| formula | symmetry | theory | DOS(E$_F$) [per eV per atom] |
|---|---|---|---|
| Ba2In7Ge | P-4m2 | r²SCAN | 0.26 |